Simulation summary

Compound; System; Theory; Remark; Activation energy Ea for diffusion of the defect with charge +1 between 100 and 400 °C [eV]; log10 of the Arrhenius prefactor of the diffusivity in cm²/s for charge +1 between 100 and 400 °C
interstitial H in amorphous In-Ge oxide (In:Ge = 5:1); 155-atom sample no. 1; HSE06 (relaxed in HSE06) + transition-state theory with r2SCAN prefactors; "a learned potential made the glass; the activation energy is too high, to judge by measurements on In-Ga-Zn oxides"; 0.74; -2.5
H at an interstitial site in amorphous In-Ga-Sn oxide (In:Ga:Sn = 4:1:1 at. ratio); model 4 (155 atoms/cell); HSE06 (relaxed in HSE06) + transition-state theory with r2SCAN prefactors; "a learned potential made the glass; the activation energy is too high, to judge by measurements on In-Ga-Zn oxides"; 1.49; -0.7